First-principles data

copper (Cu) [Fm-3m], pair of substitutional magnesium (replacing copper) and interstitial hydrogen atoms, supercell of 108 sites, pair distance 3.09 Å, 3 shared host neighbours, H with 6 neighbouring Cu; DFT (r2SCAN); nearest H–Cu separation 1.82 angstrom